Calculated properties

compound & space group & system & theory & computed band gap [eV] \\
\hline
CH8N4O4Se & #2 & using the CH8N4O4S cell parameters & HSE06+D3(BJ) & 6.13 \\
Ti2S3 & #148 & uniaxial ε_[11-20] = +3%, ε_⊥ = 0 & DFT (r2SCAN) & 0.00 \\